First-principles data

YCu5Si3 [#62] was studied in DFT-r2SCAN, where its elastic shear modulus equals 61 GPa and its Young modulus equals 159 GPa.

Hf2CuAl3 [#166] was studied in DFT-r2SCAN (remark: the magnetic order is undecided), where its magnetization M equals 0.10 μB/atom.

Within r2SCAN+rVV10, Nd4Cu3Bi8 [#115] is found to have a cell volume per atom of 26.8 Å³/atom.

Within DFT-r2SCAN, Cu6TaNbSe8(100) [#216] (remark: may be polar) is found to have a specific surface energy of 0.59 J/m².

olivine magnesium orthosilicate (non-spin-polarized) was studied in DFT-r2SCAN, where its mass density equals 3.23 g/cm^3 and its cohesive energy Ec equals 5.86 eV atom⁻¹. In experiments on Mg2SiO4 (forsterite, Pnma), the density is 3.21 g/cm³ (given as specific gravity).

BaEr2NiO5 [#71] was studied in r2SCAN+U (remark: 4f moments left out), where its magnetization M equals 0.00 μB/atom.

The (001) surface of Ba2Cu2O3 [C2/m] was studied in DFT-r2SCAN, where its specific surface energy equals 0.57 J/m².

β-NaCaAlF6 was studied in DFT-r2SCAN, where its mass density equals 2.92 g/cm^3, its E_compound − E_competing phases equals -1 meV atom⁻¹ and its cohesive energy Ec equals 5.16 eV atom⁻¹.